DFT results

B3LYP gives Ca9Sn2GeO3 [P-3m1, #164] (remark: doubtful: it includes the strain energy of another functional's geometry) a Ca3SnO–Ca3GeO mixing energy (Pm-3m endmembers as reference) of 3.125 meV atom⁻¹. DFT (PBE) predicts that Ca6SnGeO2 [Fm-3m, #225] has a Ca3SnO–Ca3GeO mixing energy (Pm-3m endmembers as reference) of 3.765 meV atom⁻¹.